First-principles data

Calculations on an O atom (bonded to 2 In and 1 Ga at 1.81 to 2.19 Å) in amorphous InGaZnO4 (cooled at 3 K/ps) (defect-free, quenched sample 2) with r2SCAN with semicore states (remark: such values missed their lab check; a learned potential made the glass) yield a ¹⁷O quadrupole coupling C_Q (eQV_zz/h) of 4.35 MHz.